{"compound": "orthorhombic GeO4W", "space_group": "Pmn2_1, no. 31", "method": "DFT (PBE)", "volume [Å^3/atom]": 10.6}